formula  space group  system  observed  functional  remark  result
rhombohedral CaMgSe2  R3m, #160  -  -  HSE12s  -  calculated direct band gap 3.438 eV
Ag2CO3  P21/m  +1.5% shear strain between [001] and [010]  -  PET-OMat-S+D3(BJ) (machine-learned potential)  -  strain energy per atom 0.232 meV/atom; shearing stress (τ) 0.393 GPa
tetragonal CsRbCa2AsSb  P4mm, #99  -  -  PET-OMAD-S (machine-learned potential)  -  formation energy -0.84 eV per atom
tetragonal Fe2C  I4/mcm, #140  -  Fe2C (phase not stated): formation enthalpy 20.6 kJ/mol (298 K)  DFT (PBEsol)  -  formation energy 0.22 eV per atom
rhombohedral CsTaO3  R-3, #148  -  -  TASK  -  calculated bandgap energy 5.44 eV
MgZnTe2  R3m  +0.75% biaxial strain in the (0001) plane  -  DFT (r2SCAN)  -  strain energy per atom 0.869 meV/atom; ⟨σ∥⟩ (tension positive) 0.614 GPa
hexagonal RbKSc2S4  P-6m2, #187  -  -  PET-OMAD-S (machine-learned potential)  without LO-TO splitting  highest Γ-point phonon frequency 366 1/cm
KAg2SbSe4  I-42m  -  -  DFT (PBEsol)  -  cell volume per atom 28.1 Å³ per atom